Simulation summary

α-cristobalite SiO2(101) with 4.9 single silanols per nm², band of the torsion of SeH bonded to Hf (one mode per cell) at the reacting site after the step O-HfCl3* + H2Se → O-HfCl2(SeH)* + HCl (earlier: HfCl4 binds at O-H and loses Cl as HCl), 1.6 nm² cell by rev-vdW-DF2 (remark: such values missed their lab check in r2SCAN+rVV10; the product may have lower forms; less sure, as it couples to atoms that were held) → ν̃_harm 303 cm⁻¹